Task: estimate the DFT-HSE06 result for a two-dimensional (2D) nanosheet of GaSe (gallium selenide) (in the unit cell of GaTe).
Answer: E_vac − E_CBM 5.1 eV

Task: estimate the DFT-r2SCAN result for a two-dimensional (2D) nanosheet of Bi2 Ge2 S5.
Answer: E_vac − E_CBM 5.0 eV

Task: estimate the DFT-PBEsol result for a two-dimensional (2D) nanosheet of ordered In₀.₇₅Ga₀.₂₅Se₀.₇₅S₀.₂₅ (remark: doubtful).
Answer: E_vac − E_CBM 4.5 eV

Task: estimate the PBE+D3(BJ) result for a sheet of Sb2SeTe2 (-1.5% biaxial strain in its plane) (remark: doubtful).
Answer: E_vac − E_CBM 3.9 eV

Task: estimate the DFT-HSE06 result for a two-dimensional (2D) nanosheet of Hf1 S1 Te1 (remark: doubtful).
Answer: E_vac − E_CBM 4.6 eV

Q: What does PBEsol+D3(BJ) give for a two-dimensional (2D) nanosheet of SnS₂ (tin sulfide) (strained +3% along both in-plane axes)?
A: The E_vac − E_CBM is 5.3 eV.

Q: What does DFT-PBE give for a two-dimensional (2D) nanosheet of ordered Hf₀.₇₅Zr₀.₂₅Se₁.₇₅Te₀.₂₅ (strained +4.8% along both in-plane axes)?
A: The E_vac − E_CBM is 4.9 eV.

Task: estimate the DFT-PBEsol result for a two-dimensional (2D) nanosheet of Pt1 S1 Se3 Zr1 (strained -0.75% along both in-plane axes) (remark: doubtful).
Answer: E_vac − E_CBM 4.8 eV